Simulation summary

At the DFT (r2SCAN) level, the Sr-Au-Ga-Al compound SrAuGa2Al in No. 44 shows a mean Bader charge (Sr) of 1.39 e, a mean Bader charge (Au) of -1.82 e, a mean Bader charge (Ga) of -0.41 e and a mean Bader charge (Al) of 1.24 e.

According to r2SCAN+rVV10, Ta4OTe9I4 in No. 15 has a mean Bader charge (Ta) of 1.50 e, a mean Bader charge (O) of -1.36 e, a mean Bader charge (Te) of -0.29 e and a mean Bader charge (I) of -0.51 e.

At the r2SCAN+U level, blödite-type Na2Co(SO4)2·4H2O shows a mean Bader charge (Na) of 0.90 e, a mean Bader charge (Co) of 1.49 e, a mean Bader charge (H) of 0.64 e, a mean Bader charge (S) of 4.07 e and a mean Bader charge (O) of -1.38 e.

At the r2SCAN+U level, Li3Mn4PaO12 in Im-3 shows a mean Bader charge (Li) of 0.91 e, a mean Bader charge (Mn) of 2.02 e, a mean Bader charge (Pa) of 2.94 e and a mean Bader charge (O) of -1.15 e.

According to DFT (r2SCAN), RbH2AsO4 in Fdd2 has a mean Bader charge (Rb) of 0.90 e, a mean Bader charge (H) of 0.66 e, a mean Bader charge (As) of 2.80 e and a mean Bader charge (O) of -1.25 e.

According to r2SCAN+rVV10, BeC4O4·4H2O in No. 63 has a mean Bader charge (Be) of 1.77 e, a mean Bader charge (H) of 0.67 e, a mean Bader charge (C) of 0.86 e and a mean Bader charge (O) of -1.32 e.

At the DFT (r2SCAN) level, Ni2PdPt in Cmmm shows a mean Bader charge (Ni) of 0.36 e, a mean Bader charge (Pd) of -0.20 e and a mean Bader charge (Pt) of -0.52 e.

According to DFT (r2SCAN), the Ti-Ta-Mo-Ru compound TiTaMoRu in No. 99 has a mean Bader charge (Ti) of 1.28 e, a mean Bader charge (Ta) of 0.88 e, a mean Bader charge (Mo) of -0.79 e and a mean Bader charge (Ru) of -1.37 e.

At the DFT (r2SCAN) level, LiTaO3 in P213 shows a mean Bader charge (Li) of 0.91 e, a mean Bader charge (Ta) of 3.03 e and a mean Bader charge (O) of -1.31 e.

At the DFT (r2SCAN) level, the strontium palladium antimonide SrPd2Sb2 in No. 11 shows a mean Bader charge (Sr) of 1.44 e, a mean Bader charge (Pd) of -0.66 e and a mean Bader charge (Sb) of -0.06 e.

According to DFT (r2SCAN), the lithium magnesium hydride Li2MgH4 in No. 55 has a mean Bader charge (Li) of 0.88 e, a mean Bader charge (Mg) of 1.67 e and a mean Bader charge (H) of -0.86 e.

According to DFT (r2SCAN), the Na-Li-Gd-Bi compound NaLi2GdBi2 in No. 164 has a mean Bader charge (Na) of 0.79 e, a mean Bader charge (Li) of 0.86 e, a mean Bader charge (Gd) of 1.59 e and a mean Bader charge (Bi) of -2.05 e.

According to DFT (r2SCAN), the calcium iridium gallium germanide Ca2Ir4GaGe3 in No. 115 has a mean Bader charge (Ca) of 1.45 e, a mean Bader charge (Ir) of -1.12 e, a mean Bader charge (Ga) of 0.58 e and a mean Bader charge (Ge) of 0.33 e.

According to DFT (r2SCAN), RhPb2 in I4/mcm has a mean Bader charge (Rh) of -0.51 e and a mean Bader charge (Pb) of 0.26 e.

At the r2SCAN+rVV10 level, the cesium cerium gold selenide CsCeAuSe3 in No. 63 shows a mean Bader charge (Cs) of 0.80 e, a mean Bader charge (Ce) of 1.83 e, a mean Bader charge (Au) of -0.15 e and a mean Bader charge (Se) of -0.83 e.

According to r2SCAN+rVV10, La7As5Te in No. 63 has a mean Bader charge (La) of 1.47 e, a mean Bader charge (As) of -1.77 e and a mean Bader charge (Te) of -1.49 e.